Calculated properties

compound & symmetry & functional & remark & calculated electronic band gap [eV] \\
\hline
InIrO4 & P21/c & hybrid DFT (HSE06) & doubtful & 0.48 \\